First-principles data

r²SCAN gives an O atom (bonded to 1 In, 1 Ga and 2 Zn; 3.52 Å from the defect) at an O vacancy (charge 0; the missing O was bonded to 2 In and 1 Zn; nearest metals Zn at 1.7 Å, In at 1.8 Å, In at 2.2 Å, Zn at 2.7 Å and Zn at 3.1 Å) in amorphous InGaZnO<sub>4</sub> (remark: not checked against measurements; a learned potential made the glass; with the core hole its sign may differ) an initial-state O 1s binding-energy shift (relative to its element's mean in the defect-free film) of 0.45 eV and an initial-state O 1s binding-energy shift (relative to the same atom without the defect) of -0.13 eV.
r²SCAN predicts that an O atom (bonded to 1 In, 2 Ga and 1 Zn; 3.05 Å from the defect) at an O vacancy holding one H (charge -1; as H on metal; the missing O was bonded to 1 In and 2 Ga; nearest metals Ga at 1.5 Å, Ga at 1.7 Å, In at 2.7 Å, Zn at 3.1 Å and In at 3.5 Å) in a-In–Ga–Zn–O with cation ratio In:Ga:Zn = 1:3:2 (remark: not checked against measurements; a learned potential made the glass; metals trap two of the electrons, and in HSE06 such forms are almost never as stable as charge +1; without the cell's charged background, about 0.2 eV higher per unit of positive charge; with the core hole its sign may differ) has an initial-state O 1s binding-energy shift (relative to its element's mean in the defect-free film) of 0.26 eV and an initial-state O 1s binding-energy shift (relative to the same atom without the defect) of -0.41 eV.
r²SCAN gives an O atom (bonded to 4 In; 3.57 Å from the defect) at an O vacancy holding one H (charge +1; as H on metal; the missing O was bonded to 2 In and 2 Ga; nearest metals Ga at 2.1 Å, In at 2.2 Å, In at 2.2 Å, Ga at 2.4 Å and In at 3.5 Å) in a-In–Ga–Zn–O with cation ratio In:Ga:Zn = 3:2:1 (remark: not checked against measurements; a learned potential made the glass; without the cell's charged background, about 0.2 eV higher per unit of positive charge; with the core hole its sign may differ) an initial-state O 1s binding-energy shift (relative to its element's mean in the defect-free film) of -0.28 eV and an initial-state O 1s binding-energy shift (relative to the same atom without the defect) of 0.04 eV.
r²SCAN gives an O atom (bonded to 4 In; 2.65 Å from the defect) at an O vacancy (charge +2; the missing O was bonded to 4 In; nearest metals In at 2.3 Å, In at 2.4 Å, In at 2.4 Å, In at 2.8 Å and In at 3.4 Å) in a-In–Ga–Zn–O with cation ratio In:Ga:Zn = 10:1:1 (remark: not checked against measurements; a learned potential made the glass; without the cell's charged background, about 0.2 eV higher per unit of positive charge; with the core hole its sign may differ) an initial-state O 1s binding-energy shift (relative to its element's mean in the defect-free film) of 0.27 eV and an initial-state O 1s binding-energy shift (relative to the same atom without the defect) of 0.41 eV.